Crystal  Space group  Method  Density of states N(E) averaged over approximately EF ± 0.4 eV [states/eV per atom]
trigonal dinickel phosphide (Ni2P)  P31m  DFT (r2SCAN)  0.522